| formula | system | theory | remark | ¹⁷O C_Q [MHz] | electric field gradient asymmetry parameter |
|---|---|---|---|---|---|
| amorphous oxide of Ga and Zn in the atomic ratio 2:1 | O atom (bonded to 1 Ga and 2 Zn; 2.85 Å from the defect) at interstitial H (charge +1; as a hydroxyl; nearest metals Zn at 2.4 Å, Ga at 2.4 Å, Ga at 2.5 Å, Zn at 2.6 Å and Ga at 2.7 Å) | r²SCAN | such values missed their lab check; a learned potential made the glass; the sign means little, as η is near 1 | 4.24 | 0.90 |